BaCu3AuTe2 (P4/nmm, No. 129), (102) surface plane by DFT-PBEsol => surface energy per unit area 0.55 J/m2
Mg3NiO4 (P4/mmm, No. 123), temperature: 300, grain: 20 by Boltzmann equation in r2SCAN+U (remark: without scattering by spins) => directionally averaged κL at room temperature (BTE, r2SCAN+U) 32.96 W/m·K, κ_lat along the lowest-conductivity axis (T = 300 K, BTE, r²SCAN+U) 26.24 W/m·K, κ_lat anisotropy ratio (max/min) at room temperature from BTE calculations using r2SCAN with a Hubbard U correction 1.38, r2SCAN+U direction-averaged lattice thermal conductivity κL for 20 nm grains at room temperature 10.0 W/m·K
NbCoGe (Pnma, No. 62) by DFT-r2SCAN (remark: the magnetic order is undecided) => max. atomic moment 0.55 μB, saturation magnetisation μ_0M_s 0.00 T, magnitude of the spin polarization at the Fermi level 0.00 %, energy advantage of parallel spin alignment over the best alternative arrangement -2 meV per magnetic atom
Sb4Se5S (P21/m) by r2SCAN+rVV10 => bulk modulus K 26 GPa